Computed values

With rev-vdW-DF2, we obtain for the adsorption system SiHOC(CF3)(CHC(CF3)(O)) on rhodium (111) a Si-H bond length within the adsorbate of 1.50 Å and a longest C-F bond length within the adsorbate of 1.36 Å.

Calculations on SiH4 on the Co/Si-terminated (100) surface of CoSi at an initial Cl coverage of 8.5 atoms nm⁻² (in-plane cell area 1.17 nm²) with rev-vdW-DF2 (remark: the surface itself rearranges) yield a Si-H bond length within the adsorbate of 1.49 Å.

Calculations on Si3H8 adsorbate on PtSi(011) with Si termination, indexed with axes b < a < c with rev-vdW-DF2 yield a Si-H bond length within the adsorbate of 1.50 Å and a Si-Si bond length within the adsorbate of 2.35 Å.

With rev-vdW-DF2, we obtain for SiH3Br adsorbed on Si-terminated C54-TiSi2(111) (remark: a pose with a barely broken bond is lower; some starts fell apart, so it may be short-lived) a Si-H bond length within the adsorbate of 1.49 Å and a Si-Br bond length within the adsorbate of 2.24 Å.

Calculations on cyclo[C(CH3)(SiH)CHCHCHCH] in the adsorbed state on the (210) facet of HfSi terminated by silicon (Miller indices for b < c < a) with rev-vdW-DF2 yield a Si-H bond length within the adsorbate of 1.62 Å.

With rev-vdW-DF2, we obtain for SiHN(CH3)2 adsorbed on Sc/Si-terminated ScSi(010) (axes c < a < b) (remark: the program warned about an electronic state) a Si-H bond length within the adsorbate of 1.60 Å.

With rev-vdW-DF2, we obtain for SiH3Br surface species on an MoSi2(112) slab (tetragonal, Si-terminated) a Si-H bond length within the adsorbate of 1.49 Å and a Si-Br bond length within the adsorbate of 2.26 Å.

Calculations on the adsorption system SiH2OC(CF3)(CHC(CF3)(O)) on iridium (111) with rev-vdW-DF2 (remark: a pose with a barely broken bond is lower; some starts fell apart, so it may be short-lived) yield a Si-H bond length within the adsorbate of 1.50 Å and a longest C-F bond length within the adsorbate of 1.36 Å.

With rev-vdW-DF2, we obtain for SiH4* on Si-terminated CoSi2(111) precovered by CH2CHCH2* at 6.3 nm⁻² (in-plane cell area 1.12 nm²) (remark: the surface itself rearranges; the search may have missed a lower arrangement of the layer) a Si-H bond length within the adsorbate of 1.49 Å.